Compound	Case	Method	Remark	min E<sub>seg</sub> vs. substitutional solute in bulk WSi<sub>2</sub> (E<sub>seg</sub> < 0: segregation favored) [eV]
Co on W sites at the (211) twin boundary in C11b WSi<sub>2</sub>	one solute atom per 0.85 nm²	GGA-PBEsol	not checked against measurements	-0.96